{"formula": "Br5CsRb4(010) surface", "sg": "No. 71", "case": "10.4 Å thick layer", "xc": "HSE12s", "calculated E_g (direct) [eV]": 5.367}
{"formula": "Cd5S3SeTe", "sg": "No. 44", "xc": "HISS", "calculated E_g (direct) [eV]": 1.729}
{"formula": "Ba2CaTeO6", "case": "(110) film, about 12 Å thick, with S for the outermost O", "xc": "r²SCAN", "calculated E_g (direct) [eV]": 1.797}
{"formula": "NaCdAs", "sg": "Pnma", "xc": "HSE", "calculated E_g (direct) [eV]": 0.252}
{"formula": "AlInSe2(001) surface", "sg": "No. 15", "case": "17.2 Å thick layer", "xc": "LDA", "calculated E_g (direct) [eV]": 0.959}
{"formula": "IO2Ta", "sg": "No. 63", "case": "free-standing 2D crystal, layer count 1", "xc": "HSE06+D3", "calculated E_g (direct) [eV]": 1.997}
{"formula": "KInSbH", "sg": "R3m", "case": "(11-20) surface, 13.6 Å film", "xc": "HSE", "calculated E_g (direct) [eV]": 1.853}
{"formula": "Ag3BrI2", "sg": "Imm2", "case": "(100) surface, 11.3 Å film", "xc": "r2SCAN+D4", "calculated E_g (direct) [eV]": 1.958}